Computed values

Crystal  Symmetry  Method  Result
Zn3La3Ca  Cmmm  DFT (r2SCAN)  mean Bader charge on calcium atoms 1.25 e; mean Bader charge on lanthanum atoms 0.89 e; mean Bader charge on zinc atoms -1.31 e
Ba4CeS6  R-3c  r²SCAN+rVV10  mean Bader charge on barium atoms 1.48 e; mean Bader charge on cerium atoms 1.90 e; mean Bader charge on sulfur atoms -1.31 e